First-principles data

manganese scandium selenide (Mn₂Sc₂Se₅) in Cm / r2SCAN+rVV10 / magnetic moment per atom: 0.00 Bohr magnetons per atom
titanium ruthenium germanide (Ti₄RuGe) in P2₁/m / DFT (r2SCAN) / ΔHf: -0.57 eV/atom